Computed values

tetragonal Fe4Nb4TaP4 (space group I4/m, tetragonal) was studied in DFT (r2SCAN), where its G-modulus equals 89 GPa and its Young's modulus equals 233 GPa.

Within DFT-PBEsol, cubic iron germanide is found to have a G-modulus of 96 GPa and a Young's modulus of 246 GPa.

Within DFT (r2SCAN), cubic CoMo3 (space group Pm-3n, cubic) is found to have a G-modulus of 111 GPa and a Young's modulus of 289 GPa.

Within DFT (r2SCAN), monoclinic Mn2BeLi5N3S (space group Pc, monoclinic) is found to have a G-modulus of 53 GPa and a Young's modulus of 128 GPa.

monoclinic SnCr5 (space group C2/m, monoclinic) was studied in DFT (r2SCAN), where its G-modulus equals 63 GPa and its Young's modulus equals 153 GPa.

Within DFT (r2SCAN), spinel nickel germanate is found to have a G-modulus of 89 GPa and a Young's modulus of 233 GPa.

Within DFT (r2SCAN), monoclinic AuBiCeSrO6 (space group P2/m, monoclinic) is found to have a G-modulus of 36 GPa and a Young's modulus of 97 GPa.

Ni7Mn23O40 (space group P-1) was studied in r2SCAN+U, where its G-modulus equals 56 GPa and its Young's modulus equals 151 GPa.

monoclinic Sn2Pb2SrBa (space group P2/m, monoclinic) was studied in r2SCAN+rVV10, where its G-modulus equals 20 GPa and its Young's modulus equals 51 GPa.

Within DFT (r2SCAN), tetragonal Al2Mn4VTi (space group P4/mmm, tetragonal) is found to have a G-modulus of 70 GPa and a Young's modulus of 165 GPa.

monoclinic HfYLaSrO6 (space group P21, monoclinic) was studied in DFT (r2SCAN), where its G-modulus equals 76 GPa and its Young's modulus equals 197 GPa.

NdCr2Fe2Al8 (space group Fmmm) was studied in DFT (r2SCAN), where its G-modulus equals 80 GPa and its Young's modulus equals 190 GPa.

Within r2SCAN+rVV10, rhombohedral silica (SiO2) (space group R-3, rhombohedral) is found to have a G-modulus of 14 GPa and a Young's modulus of 30 GPa. In the lab, SiO2 (amorphous) shows a Young's modulus of 73 GPa (bulk). In the lab, SiO2 (amorphous, fused quartz) shows a shear modulus of 31 GPa (293 K).

Within r2SCAN+U, monoclinic CoCuNa2F7 (space group C2/c, monoclinic) is found to have a G-modulus of 31 GPa and a Young's modulus of 80 GPa.

hexagonal Fe3Mn3Si2P (space group P-62m, hexagonal) was studied in DFT (r2SCAN), where its G-modulus equals 109 GPa and its Young's modulus equals 272 GPa.

monoclinic NiCdMg3Ca2S7 (space group Pc, monoclinic) was studied in DFT (r2SCAN), where its G-modulus equals 20 GPa and its Young's modulus equals 53 GPa.